| formula | space group | functional | remark | E_form [eV atom⁻¹] |
|---|---|---|---|---|
| BeZn₃S₂Se₂ | Pm, no. 6 | HSE | - | -0.90 |
| MgGa₂S₂Te₂ | C2, no. 5 | r²SCAN | - | -0.82 |
| Y2Sc3In2N7 | R3m | vdW-DF3-opt2 | doubtful: it includes the strain energy of another functional's geometry | -1.41 |
| Ga₂Sb | P6₃/mmc, no. 194 | TM | - | 0.02 |
| SbAl3BAs5 | R3m | r²SCAN | - | -0.13 |
| CsK₃Cl₄ | Cmmm, no. 65 | r2SCAN+D4 | - | -2.25 |
| Mg₂Zn₃S₄Te | R3m, no. 160 | GGA-PBEsol | - | -0.87 |
| AgAuZnCl₄ | I-4, no. 82 | GGA-PBEsol | - | -0.57 |